First-principles data

According to r²SCAN+rVV10, RuCp2 adsorbed on hydroxylated wurtzite ZnO(0001), with 5.6 bridging OH per nm² (molecular adsorption, coverage 0.92 nm⁻²) (remark: the slab has an unscreened polarization field) has a shortest nonbonded distance from adsorbate H to surface Zn of 2.71 Å.